When the (010) surface of AgGaSTe in Cc (4.2 Å film) is calculated with DFT-r2SCAN, the γ_surf is 0.26 J/m2.
When the RuCuAl₃ (110) surface in I4mm, #107 (film thickness 4.4 Å) is calculated with MACE-MPA-0 (machine-learned potential), the γ_surf is 1.30 J/m2.
When the point defect Cd_Au in purple plague (AuAl₂) in Fm3̄m, #225 (1 out of 8) is calculated with DFT-HSE06, the electronic DOS in a window of about ±0.4 eV centered on the Fermi energy is 0.239 states/eV per atom.
When Cu substituting for Au in SrAu3Ag2 in P6/mmm (1 in 18) is calculated with BEEF-vdW, the substitutional energy is 0.32 eV.
When the (100) surface of Tl4InBr5 in I4/m (15.5 Å film) is calculated with HSE12s+SOC, the computed minimum direct energy gap is 2.440 eV.
When the point defect Ni_Sb[0] (site 3 of 3) in MgLa₂Ni₃Sb₄ in P4̄m2, #115 (30 atoms per supercell, pure elements as reference) is calculated with DFT-HSE06 (remark: doubtful: it includes the strain energy of another functional's geometry), the defect formation energy is 2.40 eV.
When the point defect Ga_Pb in lead zirconate (PbZrO₃) in Imma, #74 (1 out of 8) is calculated with BEEF-vdW, the net spin magnetic moment per cell is 0.999 μ_B.
When the V₄Mo₅ (110) surface in C2/m, #12 (film thickness 3.7 Å) is calculated with DFT-HSE06, the workfunction is 4.12 eV.
We ran PET-OMat-S (machine-learned potential) on GdCoBC in Cc, #9 and found that its atomic volume is 13.1 A^3/atom.
When the (100) surface of KInTe2 in I4/mcm (8.6 Å film) is calculated with HISS+SOC, the conduction band minimum below the vacuum level is 3.54 eV.
When W₆Ag in C2/m, #12 is calculated with PET-OMat-S (machine-learned potential), the bulk modulus B0 is 262 GPa.
We ran PET-MAD-S 1.6 (machine-learned potential) on Sc2RhZn in Fm-3m and found that its lowest ω_opt(Γ) (< 0 if imaginary) is 100.0 cm⁻¹.
When the NbRh₂Zn (100) surface in I4/mmm, #139 (film thickness 6.1 Å) is calculated with DFT-HSE06, the electronic DOS in a window of about ±0.2 eV centered on the Fermi energy is 0.773 states/eV per atom.
We ran SevenNet-l3i5 (machine-learned potential) on Fe₈CoRhPt₂ in C2/m, #12 and found that its transverse sound velocity vt of the polycrystalline aggregate is 2.562 km/s and its ΘD (elastic) is 368.3 K.
We ran DFT-PBEsol on the (101) surface of LaCo2As2 in I4/mmm (3.7 Å film) and found that its electronic DOS in a window of about ±0.2 eV centered on the Fermi energy is 0.934 states/eV per atom, its spin polarisation near the Fermi level is -67.69 % and its maximum spin magnetic moment on a single atom is 0.409 μ_B.
When the point defect V_Rb[0] in Rb₂NbBr₄I₂ in I4/mmm, #139 (calculated in a cell of 36 atoms) is calculated with r2SCAN+SOC (remark: doubtful: a missing or small moment may come from starting with too little spin, or none), the electronic DOS in a window of about ±0.4 eV centered on the Fermi energy is 0.720 states/eV per atom.
We ran PET-OMat-S (machine-learned potential) on HfNb₂WN₄ in P6̄m2, #187 and found that its atomic volume is 10.9 A^3/atom.
We ran DFT-HSE06 on the Au₈In (100) surface in C2/m, #12 (film thickness 4.3 Å) and found that its computed electronic band gap is 0.00 eV.
We ran DFT-r2SCAN on the La₂PdIn₂ (110) surface in C2/m, #12 (film thickness 11.2 Å) and found that its γ_surf is 0.93 J/m2.
We ran DFT-r2SCAN on the point defect V_Sr[0] (site 2 of 2) in Sr₃Cu₄As₄ in P3̄m1, #164 (calculated in a cell of 33 atoms) and found that its electronic DOS in a window of about ±0.4 eV centered on the Fermi energy is 0.401 states/eV per atom.
We ran SevenNet-0 (machine-learned potential) on NaHfZr₂O₆ in Cm, #8 and found that its shear modulus (VRH average) is 41.48 GPa, its E_Hill is 112.0 GPa, its maximum zone-centre vibrational frequency of the computational cell is 484.7 cm⁻¹, its Poisson's ratio (Voigt–Reuss–Hill average) is 0.350, its vL (polycrystal) is 5.477 km/s and its transverse sound velocity vt of the polycrystalline aggregate is 2.633 km/s.
When a neutral N vacancy (site 5 of 6) in HfZrTi4N6 in P3m1 (48-atom cell, from the pure elements) is calculated with SOGGA (remark: doubtful: it includes the strain energy of another functional's geometry), the defect formation energy is 2.81 eV.
When CoCu₇ in P2₁/m, #11 is calculated with DFT-HSE06, the computed electronic band gap is 0.00 eV.
When Zr9Mo3PdRh5 in P-31m (middle pair) is calculated with DFT-r2SCAN, the lattice parameter a is 8.087 Å, the c lattice constant is 11.38 Å and the minimum Pd–Pd separation is 5.692 Å.